Computed values

compound; space group; case; functional; remark; result
tetragonal (P42/nmc) ZrO2 with Sr on 6.25% of the cation sites and Nb on 12.5% of the cation sites; -; stress-free, one quasi-random Zr26Nb4Sr2O64 cell; r2SCAN; "not checked against measurements; the tetragonal cell is distorted, and is tetragonal only on average"; "pseudocubic lattice parameter, shortest axis 5.109 angstrom; intermediate pseudocubic lattice constant 5.133 angstrom; longest cell edge in the pseudocubic setting 5.346 angstrom"
non-crystalline In–Ga–Zn oxide with [In]:[Ga]:[Zn] = 1:1:4; -; "O atom (bonded to 1 Ga and 2 Zn; 3.12 Å from the defect) at an O vacancy (charge 0; the missing O was bonded to 4 Zn; nearest metals Zn at 1.6 Å, Zn at 1.7 Å, Zn at 1.8 Å, Zn at 1.8 Å and Ga at 3.5 Å)"; r2SCAN; "such values missed their lab check; a learned potential made the glass"; "electric quadrupole coupling constant C_Q of the O-17 nucleus 3.04 MHz; quadrupole asymmetry parameter η 0.86"
amorphous gallium zinc oxide with an atomic Ga:Zn ratio of 2:1; -; "Zn atom (bonded to 4 O; 3.46 Å from the defect) at interstitial H (charge -1; as a hydroxyl; nearest metals Zn at 2.3 Å, Ga at 2.5 Å, Ga at 3.1 Å, Zn at 3.4 Å and Ga at 3.4 Å)"; HSE06 on r2SCAN geometries; "such values missed their lab check; a learned potential made the glass; metals trap two of the electrons"; ⁶⁷Zn quadrupolar coupling constant C_Q 12.9 MHz
diamond cubic Si; Fd-3m; Al on Si's site next to Se on Si's site, charge 0, spin 1/2, about C3v symmetry, nucleus: Si with 4 Si at 2.36 Å, 4.5 Å from the atom with the most spin, mean of 3 alike; HSE06; "probably depends on the cell's size; the isotropic part lacks core polarization"; "smallest-magnitude principal value of the ²⁹Si hyperfine tensor -8.57 MHz; ²⁹Si principal hyperfine coupling constant (intermediate in magnitude) -8.73 MHz; ²⁹Si HF tensor principal value Aii (largest in magnitude) -8.80 MHz"
MgO; Fm3̄m, #225; pair made of a Mg monovacancy and Mg-site Sc, charge +1, spin 1, about C2v symmetry, nucleus: O with 6 Mg at 2.06 to 2.13 Å, 2.94 Å from the atom with the most spin, mean of 2 alike; r2SCAN on HSE06 geometries; HSE06, which gave the structure, may spread the hole too far; "¹⁷O quadrupolar coupling constant CQ -0.60 MHz; spin density integrated over the atom's Voronoi cell 0.032 electrons"
ZrO₂ + 6.25 at.% Ba (cation basis), orthorhombic Pbca, antipolar, with 3.12% of O sites empty to balance the dopant charge; -; epitaxially strained to the (001) plane of the polar phase at +2% biaxial strain, in its own lowest-energy orientation, single Zr₃₀Ba₂O₆₂ SQS; LDA; not checked against measurements; "pseudocubic lattice parameter, shortest axis 4.921 angstrom; intermediate pseudocubic lattice constant 5.112 angstrom; longest cell edge in the pseudocubic setting 5.359 angstrom"
bare α-quartz SiO2(0001), closed by siloxane bridges; -; reaction GaMe3 → GaMe2* + Me* (dissociative adsorption), 1.44 nm² cell; rev-vdW-DF2//r2SCAN+rVV10; "r2SCAN+rVV10 missed its lab check on barriers; may be largely strain"; "activation energy Ea measured from the adsorbed state 2.85 eV; saddle-point energy relative to the reactant asymptote 2.41 eV; effective activation barrier E_eff (maximum height of any state above any preceding state) 2.85 eV"
CuI; F4̄3m, #216; under [100] uniaxial tensile stress; r2SCAN; past the first instability in r2SCAN; "stored elastic energy at 30% elongation 214.4 meV atom⁻¹; stored elastic energy at 32.5% elongation 250.5 meV atom⁻¹; stored elastic energy at 35% elongation 288.8 meV atom⁻¹; stored elastic energy at 37.5% elongation 329.1 meV atom⁻¹; stored elastic energy at 40% elongation 371.1 meV atom⁻¹; stored elastic energy at 42.5% elongation 414.9 meV atom⁻¹"
amorphous In-Zn oxide (In:Zn = 5:1); -; "O atom (bonded to 3 In and 1 Zn; 3.95 Å from the defect) at an O vacancy holding one H (charge -1; as H on metal; the missing O was bonded to 4 In; nearest metals In at 1.9 Å, In at 2.0 Å, In at 2.3 Å, In at 2.9 Å and Zn at 3.7 Å)"; r2SCAN; "such values missed their lab check; a learned potential made the glass; it may ionize in a larger cell; metals trap two of the electrons, and in HSE06 such forms are almost never as stable as charge +1"; "electric quadrupole coupling constant C_Q of the O-17 nucleus 1.90 MHz; quadrupole asymmetry parameter η 0.52"
reaction SiH2I2* → SiHI2* + H* on Si-terminated tetragonal MoSi2(112) precovered with 3.6 (Cp) per nm²; -; slab area 1.65 × 10⁻¹⁴ cm² per cell; harmonic transition-state theory on optB88-vdW//rev-vdW-DF2; "the same calculation in rev-vdW-DF2 missed its lab check on clean surfaces' barriers; the layer rearranges into a higher form than its reference, and a lower one may exist; the search may have missed a lower arrangement of the layer; the barrier may be too low, as DFT didn't follow the whole path"; "log10(k1/s⁻¹), forward step, T = 200 °C -0.6; log10(k1/s⁻¹), forward step, T = 300 °C 1.6; log10(k1/s⁻¹), forward step, T = 400 °C 3.2; log10 of the site-normalized backward rate constant in s⁻¹ at unit coverages, 300 °C 3.6; log10 of the reactive sticking probability at 300 °C, assuming no blocking by the layer -10.6"
gaseous InMe(dmp); -; name: (3-dimethylaminopropyl)(methyl)indium; G0W0@ωB97X-D3(BJ)//ωB97X-D3(BJ); not checked against measurements; "binding energy of occupied level 19, counted from the highest, with levels of like energy grouped 22.0 eV; binding energy of occupied level 20, counted from the highest, with levels of like energy grouped 22.6 eV; binding energy of occupied level 21, counted from the highest, with levels of like energy grouped 22.8 eV; binding energy of occupied level 22, counted from the highest, with levels of like energy grouped 23.5 eV; binding energy of occupied level 23, counted from the highest, with levels of like energy grouped 24.7 eV; binding energy of occupied level 24, counted from the highest, with levels of like energy grouped 29.3 eV"
HfBr₄ adsorbed on the Hf/N-terminated HfN(100) surface; -; -; optB88-vdW//rev-vdW-DF2; the same calculation in rev-vdW-DF2 missed its lab check on binding energies; "G_ads (harmonic), 10 Pa, 200 °C -3.20 eV; G_ads (harmonic), 10 Pa, 300 °C -2.91 eV; G_ads (harmonic), 10 Pa, 400 °C -2.63 eV"
low-density non-crystalline InGaZnO₄ (mass density 5.53 g/cm³); -; "In atom (neighbours O at 2.07, 2.10, 2.27, 2.39 and 2.44 Å; nearest metal Zn at 3.14 Å; 2.1 Å from the defect) with the most spin in its sphere at an O vacancy with one H 2.1 Å away (charge 0; as H on metal; the missing O was bonded to 2 In and 1 Zn; the metals nearest to the vacant site are In at 2.1 Å, In at 2.1 Å, Zn at 2.4 Å, Zn at 3.6 Å and Zn at 3.6 Å)"; HSE06 on r2SCAN geometries; "a learned potential made the glass; the structure isn't a minimum in HSE06; it may ionize in a larger cell; this form is never the stable one in HSE06"; "s-orbital spin population in the atom's PAW sphere 0.123 electrons; spin-up minus spin-down p occupancy of the atom's PAW sphere 0.059 electrons; spin-up minus spin-down d occupation in the atom's PAW sphere 0.005 electrons"
gas-phase reaction between InF₃ and GeH₃ yielding InF₂ and GeH₃F by abstraction; -; -; PBE0-D3(BJ)//ωB97X-D3(BJ); -; molar reaction enthalpy ΔrH at T = 298 K -108.7 kJ/mol
non-crystalline In–Ga–Zn oxide with [In]:[Ga]:[Zn] = 1:2:1; -; "Ga atom (bonded to 5 O; 2.64 Å from the defect) at interstitial H (charge -1; as H on metal; nearest metals Ga at 1.5 Å, Ga at 2.6 Å, Ga at 2.8 Å, Ga at 3.4 Å and Zn at 3.4 Å)"; r2SCAN; "not checked against measurements; a learned potential made the glass; usually not the lowest form at this charge; includes a lasting rearrangement of the glass; without the cell's charged background, about 0.2 eV higher per unit of positive charge; with the core hole its sign may differ"; "Ga 1s binding energy shift in the initial-state approximation, relative to the Ga mean in the pristine film -0.08 eV; initial-state Ga 1s core-level binding energy shift relative to the same atom in the defect-free structure -0.07 eV"
the aqueous cleavage of the Si-N bond of Si(NHSiH3)2(NH2)-NH2 (a cluster model of silicon nitride) by F⁻ with NH4⁺; -; 3 further explicit waters, etchant at 1 mol/L, its parts already together, associative path; r2SCAN-D4/SMD//B3LYP-D4; this method missed its lab check; "ΔG(separated reactants → reactant complex) at 25 °C 13.6 kJ/mol; ΔG_TS1 relative to the sum of the isolated reactants (Si–F bond making, T = 25 °C) 41.8 kJ/mol; relative free energy ΔG of the adduct IM1 at 25 °C (separated reactants taken as zero) -16.0 kJ/mol; Gibbs free energy change from the separated reactants to the second intermediate, an adduct, at 25 °C -18.2 kJ/mol; Gibbs free energy change ΔG on going from the separated reactants to the second TS (Si–N scission) at 25 °C 9.0 kJ/mol; ΔGPC relative to isolated reactants (T = 25 °C) -60.4 kJ/mol"
Mo₃Si; Pm3̄n, #223; migration of the vanadium interstitial; PBEsol on r2SCAN geometries; not checked against measurements; "migration barrier in all three dimensions 0.68 eV; highest saddle-point energy along the V diffusion path relative to bulk V 6.90 eV"
the reactant complex of the gas-phase protolysis Hf(NH2)3I + NH3 → Hf(NH2)4 + HI; -; singlet; r2SCAN-D4//ωB97X-D3(BJ); not checked against measurements; enthalpy relative to the separated reactants at 298 K -64.1 kJ/mol
Hf-doped wurtzite Al₀.₇₅Sc₀.₂₅N with Hf on 6.25% of cation sites and charge-compensating vacancies on 2.08% of cation sites; -; (0001) layer under equibiaxial strain of -1%, one Al₃₂Sc₁₂Hf₃N₄₈ special quasi-random cell, domain-wall-free polarity inversion through the h-BN-like layered structure; r2SCAN+rVV10; "this method missed its lab check; real films switch at far lower fields"; "ideal coercive field from the steepest point of the switching energy profile, forward 24.1 MV/cm; ideal coercive field from the steepest point of the switching energy profile, backward 23.6 MV/cm"
ordered Hf₀.₅Zr₀.₅O₂; Pc, #7; pair made of a H interstitial defect and Zr-site Al, spin magnetic moments of 1 and 0 μB in charge states -1 and -2, respectively, metastable in charge state -1; DD-r2SCAN; "one charge is never the lowest (negative U); such barriers missed their lab check, and real ones can be far lower"; "classical thermal barrier for electron capture from the 1D configuration-coordinate model, starting charge state -1 0.13 eV; Eb (Marcus), electron capture, q = -1 0.17 eV"
O-vacancy–H complex, i.e. one H sitting in V_O, in a-In₂O₃ (150 atoms per supercell); -; -; r2SCAN; "a learned potential made the glass; not checked against measurements; only 5 of 12 sites gave a value; in r2SCAN it would probably ionise first at some sites"; standard deviation across sites of the minimum activation energy for a single hop of H from a metal to a hydroxyl, in the +1 charge state 0.37 eV
bare Ta(110); -; "band of the C-C stretch of CH bonded to two C and Ru (the lower in wavenumber of 2 such; one mode per cell) at the reacting site after the step RuCp2 → Ru(C5H5)* + C5H5*, 1.2 nm² cell"; r2SCAN+rVV10; the product may have lower forms; "average bond length for the stretching mode 1.423 angstrom; Cartesian spring constant between the bonded atoms along the internuclear axis 27.8 eV/Å²"
monoclinic HfO₂; P2₁/c, #14; pair made of O-site N and O-site N, on O bonded to 3 Hf at 2.08 Å on average and O bonded to 3 Hf at 2.08 Å on average, magnetization 1 μB per cell at charge +1 and 0 μB per cell at charge 0; HSE06; "it has rearranged away from the named sites; one charge is never the lowest (negative U); such energies were too low in their lab check"; "vertical luminescence energy for conduction-band electron capture, initial defect charge +1 1.56 eV; vertical electron photoionization energy of the defect in charge state 0 4.31 eV"
Mg diffusion along the Σ5 (210)[001] symmetric tilt grain boundary in fcc Rh; -; -; PBEsol; the same calculation in r2SCAN missed its lab check; segregation energy from the energetically most favorable site in bulk rhodium (negative if exothermic) -0.53 eV
zircon-type HfO₄Si; -; pair made of an O monovacancy and O-site F, net charge -1 e; r2SCAN; -; Bader effective charge of an individual O atom at a distance of 5.8 Å from the defect center -1.43 e
(Ca, Si)-codoped w-GaN with Ca on 8.33% and Si on 8.33% of cation sites; -; (0001)-oriented film at 0% biaxial strain, single Ga₄₀Ca₄Si₄N₄₈ special quasirandom structure; LDA; not checked against measurements; longitudinal wave velocity along the c axis at constant electric displacement 7.86 km/s
Mo(C₆H₆)₂ on the (321) surface of molybdenum precovered with 1.2 C₆H₆ species per nm²; -; slab area 1.67 × 10⁻¹⁴ cm² per cell; rev-vdW-DF2; an adsorbate's ring lies on the surface, and has nearly left its metal; "q_ads (Bader) -1.93 e; adsorption-induced work function change -0.44 eV; highest harmonic vibrational frequency of the adsorbate 3076 cm-1"
oxygen vacancy with N added, close to the interface between Al₂O₃ and Ga-terminated GaAs(001); -; 0.1 Å into the amorphous Al2O3 from interface 1, the upper cation-terminated (001) face of GaAs against Al2O3; HISS; "one site in one model; includes a wider rearrangement of the stack; not checked against measurements"; "binding energy Eb referenced to an isolated N atom, positive for a bound state, with the defect charge unchanged at 0 4.92 eV; binding energy with respect to free atomic nitrogen for a Fermi level at the GaAs conduction-band edge (positive means favourable) 6.37 eV"
Pt; Fm3̄m, #225; V_Pt-mediated Ag_Pt diffusion, path: the lowest for long-range travel; PBEsol; "a rival form or path lies close; this method missed its lab check"; "migration energy Em at ΔV/V0 = -1.5% (hydrostatic) 1.378 eV; migration energy Em at ΔV/V0 = +1.5% (hydrostatic) 1.247 eV; migration energy at -2% biaxial strain in the (111) plane for the most favorable orientation 1.289 eV; migration energy at +2% biaxial strain in the (111) plane for the most favorable orientation 1.204 eV; minimum hopping barrier among orientations at ε = -1% under uniaxial stress σ ∥ [100] 1.260 eV; minimum hopping barrier among orientations at ε = +1% under uniaxial stress σ ∥ [100] 1.216 eV"
pseudomorphic Al₀.₂₅Ga₀.₇₅N/GaN(0001); -; "Ga atom (bonded to 3 N at 1.93 to 1.94 Å; 2.0 Å from the defect's centre; 1.0 Å into the GaN from the interface at the Ga face (0001) of GaN) at an N vacancy (charge +1; 1.6 Å into the GaN from the interface at the Ga face (0001) of GaN) in a stack"; PBEsol ΔSCF on HSE06 geometries; "atoms' shifts narrowly missed their lab check; one small model of the interface; the alloy is an ordered stand-in"; "Ga 2p binding energy minus its average over interior sites of the GaN without the defect 0.56 eV; Ga 2p binding energy shift due to initial-state effects, relative to the line averaged over the GaN interior before the defect is introduced 0.96 eV; ΔEB(Ga 2p), final-state component, referred to the average line inside the GaN in the defect-free structure -0.40 eV"
AlCl₂F adsorbed on Al-terminated D023-ZrAl₃(110); -; -; rev-vdW-DF2; -; "adsorption-induced change in zero-point energy 0.01 eV; q_ads (Bader) -1.28 e; adsorption-induced work function shift Δφ for a surface area of 1.47 nm² per adsorbate 0.33 eV; highest harmonic vibrational frequency of the adsorbate 473 cm-1"
Ni3Al; Pm-3m; antisite disorder, long-range order parameter 0.00, where 1 is ordered and 0 random, begun with parallel moments, atoms at rest, averaged over directions, two spin channels in parallel; r2SCAN + Kubo-Greenwood on PBEsol geometries; "not checked against measurements; spin mixing could raise it; any ferromagnetism of this host is weak, and may not be real; this functional tends to overestimate metals' moments"; residual resistivity ρ0 48.3 μΩ cm